YIrC2 (Amm2), 193Ir Mössbauer spectrum / r2SCAN / iridium isomer shift referenced to metallic iridium 0.35 mm/s